Computed values

Crystal & Symmetry & Case & Theory & Remark & Result \\
\hline
Ba2ZnAsBi & Ima2 & +0.8% uniaxial strain along [100] & MACE-MPA-0 (machine-learned potential) & - & energy relative to the unstrained cell 0.364 meV/atom; uniaxial stress, positive in tension 0.413 GPa \\
Sc2In3AlN6 & Amm2 & - & PBEsol & - & lattice constant a 4.528 Å; lattice constant b 4.552 Å; lattice constant c 13.43 Å; density 6.543 g/cm³; mean distance to the nearest neighbour 2.169 Å; shortest distance from In to its first shell of neighbours 2.234 Å \\
Mo3SnTe8 & - & sheet & PBE & doubtful & work function 4.53 eV \\
Ti5S8 & C2/m & -1.2% biaxial strain in the (001) plane & PBE & - & volume 17.9 Å³ per atom \\
Pb$_3$Hf$_2$SnO$_9$ (lead hafnium tin oxide) & Cm, no. 8 & - & PBEsol & - & formation energy -2.28 eV per atom \\
H$_4$SnN$_2$F$_2$ & C2/m, no. 12 & +2.25% shear deformation between [001] and [010] & LDA & doubtful & hole mass (harmonic mean over directions) 0.965 m_e \\
ordered Si$_{0.5}$Ge$_{0.5}$ & P-6m2, no. 187 & - & MACE-MPA-0 (machine-learned potential) & - & bulk modulus 79 GPa \\
ordered Ta$_{0.5}$Nb$_{0.5}$Ga$_3$ & P4/mmm, no. 123 & +1.5% (001) biaxial strain & r²SCAN & - & volume 16.0 Å³ per atom \\
ordered Ti$_{0.5}$Hf$_{0.5}$Ge & Cmmm, no. 65 & pressure: 5 GPa & LDA & - & density of states within about 0.2 eV of the Fermi level 0.475 states/eV per atom \\
GeCSi6 & R3 & -3% biaxial strain in the (0001) plane & GFN1-xTB (tight binding) & - & density of states within about 0.2 eV of the Fermi level 0.268 states/eV per atom; energy relative to the unstrained cell 13.79 meV/atom; mean in-plane stress, positive in tension -4.077 GPa \\
LaCeBr$_6$ (lanthanum cerium bromide) & P-6, no. 174 & - & PBE+D3 & - & largest spin moment on one atom 0.957 μB \\
ordered Sn$_{0.5}$Ge$_{0.25}$Si$_{0.25}$ & P-4m2, no. 115 & under uniaxial strain of +1% in the [110] direction & PBE & - & energy relative to the unstrained cell 0.476 meV/atom; uniaxial stress, positive in tension 0.606 GPa \\